{"compound": "ordered Ga0.5Al0.5N", "space_group": "R3m", "system": "under biaxial strain of +2% in the (10-10) plane", "method": "r²SCAN", "V/N [Å³ per atom]": 11.2}
{"compound": "NaLiLaYTe4", "space_group": "P2/m", "method": "r²SCAN", "V/N [Å³ per atom]": 31.9}